Computed values

Crystal & Symmetry & Functional & Cell volume per atom [A^3/atom] \\
\hline
Mg3B2N4 & Ibam & r²SCAN & 14.5 \\